First-principles data

an isolated pair of neutral He and Pb atoms, lowest electronic state found, relative to the separate atoms | scalar-relativistic CCSD(T) (remark: not checked against measurements) | pair interaction energy at an interatomic distance of 0.1 Å: 9939.8 eV | pair interaction energy at an interatomic distance of 0.125 Å: 6761.5 eV | pair interaction energy at an interatomic distance of 0.15 Å: 4804.5 eV | pair interaction energy at an interatomic distance of 0.2 Å: 2675.1 eV | pair interaction energy at an interatomic distance of 0.25 Å: 1658.5 eV | pair interaction energy at an interatomic distance of 0.3 Å: 1104.0 eV